Calculated properties

clean (110) facet of Mo, reaction TaCl5 → TaCl4* + Cl* at a full inhibitor layer of butanethiol (bound by BuSH → C4H9S* + ½ H2; 5.9 per nm²), 1.54 nm² cell
functional: optB88-vdW//r2SCAN+rVV10
remark: not checked against measurements; its electronic state is in doubt; the inhibitors move aside, over an unknown barrier; the top may be a constrained point on the way into the layer
transition-state level, with the zero of energy at the separated reactants: 2.51 eV

clean (111) facet of Cu, reaction [C5H4N]* + Ru(tmm)(CO)3 → [C5H4N]Ru(tmm)(CO)2* + CO (Ru(tmm)(CO)3 = tricarbonyl(trimethylenemethane)ruthenium) at a full inhibitor layer of pyridine (bound by pyridine → C5H4N* + ½ H2; 4.7 per nm²), 1.48 nm² cell
functional: r2SCAN+rVV10
remark: not checked against measurements; from a constrained structure, not a true saddle
transition-state level, with the zero of energy at the separated reactants: 3.06 eV
activation energy from the adsorbed state: 3.56 eV

clean (110) facet of W, reaction Mo(CO)6 → Mo(CO)5* + CO* at a full inhibitor layer of acetic acid (bound by AcOH → C2H3O2* + ½ H2; 7.4 per nm²), 1.48 nm² cell
functional: rev-vdW-DF2//r2SCAN+rVV10
remark: not checked against measurements; a structure isn't fully relaxed; from a constrained structure, not a true saddle; the inhibitors move aside, over an unknown barrier
transition-state level, with the zero of energy at the separated reactants: 6.02 eV
activation energy from the adsorbed state: 6.32 eV
TS energy on the inhibited surface relative to that on the uninhibited surface, each at its best site: 10.86 eV

clean (0001) facet of Ru, reaction Ru(EtCp)2 → C14H17Ru* + H* (by C-H scission; Ru(EtCp)2 = bis(ethylcyclopentadienyl)ruthenium) at a full inhibitor layer of benzenethiol (bound by PhSH → C6H5* + S* + ½ H2; 1.9 per nm²), less one molecule per cell,, 1.57 nm² cell
functional: optB88-vdW//r2SCAN+rVV10
remark: not checked against measurements; an unconfirmed saddle; the inhibitors move aside, over an unknown barrier
transition-state level, with the zero of energy at the separated reactants: -0.36 eV
activation energy from the adsorbed state: 1.15 eV
TS energy on the inhibited surface relative to that on the uninhibited surface, each at its best site: 1.31 eV

a-HfO2 with a surface OH coverage of 6.7 per nm², reaction O-H* + Ru(tmm)(CO)3 → O-Ru(CO)3(tmm·H)* (Ru(tmm)(CO)3 = tricarbonyl(trimethylenemethane)ruthenium) at a full inhibitor layer of bis(dimethylamino)dimethylsilane (bound by SiMe2(NMe2)2 + H* → SiC4H12N* + C2H7N; 1.7 per nm²), 1.19 nm² cell
functional: r2SCAN+rVV10
remark: not checked against measurements; one patch of a glass that a learned potential made
transition-state level, with the zero of energy at the separated reactants: 1.48 eV
activation energy from the adsorbed state: 2.02 eV
TS energy on the inhibited surface relative to that on the uninhibited surface, each at its best site: 1.18 eV
final-state energy with products adsorbed, relative to reactants at infinite separation: 0.98 eV

amorphous SiO2 with 4.1 OH per nm², reaction [C8H11O2Si]* + Mo(CO)6 → [C8H11O2Si]Mo(CO)5* + CO at a full inhibitor layer of trimethoxy(phenyl)silane (bound by SiPh(OMe)3 + H* → SiC8H11O2* + CH4O; 2.1 per nm²), 1.45 nm² cell
functional: rev-vdW-DF2//r2SCAN+rVV10
remark: not checked against measurements; one patch of a glass that a learned potential made; the slab has a lower form
transition-state level, with the zero of energy at the separated reactants: 0.76 eV
activation energy from the adsorbed state: 1.29 eV
final-state energy with products adsorbed, relative to reactants at infinite separation: 0.36 eV
reaction energy from the separated reactants to the separated products: 0.56 eV

amorphous Al2O3 with 7.2 OH per nm², reaction GeH4 → GeH3* + H* (with the H going to the surface's O), 1.11 nm² cell
functional: rev-vdW-DF2//r2SCAN+rVV10
remark: r2SCAN+rVV10 missed its lab check on barriers; one patch of a glass that a learned potential made; the slab has a lower form
transition-state level, with the zero of energy at the separated reactants: 1.11 eV

amorphous phase of LaAlO3, reaction La-O + NH3 → La-NH2 + H-O of one molecule with one La-O bond, lowest found in a search over such bonds
functional: PBE0-D3(BJ) on r2SCAN+rVV10 geometries
remark: barely checked against measurements; a learned potential made the glass; probably about 0.2 eV too low, to judge by coupled cluster on molecules; the search is unsure in glasses with a metal; the attacked bond doesn't fully break
ΔE‡ (relative to the separated gas molecule and glass): -0.56 eV